Computed values

- Pt3PdSi4 in Pm: DFT-LDA shortest bond length from Pt to its first coordination sphere 2.406 Å, maximum distance from Pt to its first-shell neighbors 2.902 Å
- Pt4Zn3Ga3 in P2/m: DFT (PBE) shortest bond length from Pt to its first coordination sphere 2.498 Å, maximum distance from Pt to its first-shell neighbors 3.069 Å
- ZrPt$_2$NiGe$_4$ in Pm, #6: DFT (PBEsol) shortest bond length from Pt to its first coordination sphere 2.511 Å, maximum distance from Pt to its first-shell neighbors 3.049 Å
- TiSnPt$_2$S$_8$ in C2/m, #12: DFT (PBE) shortest bond length from Pt to its first coordination sphere 2.399 Å, maximum distance from Pt to its first-shell neighbors 2.420 Å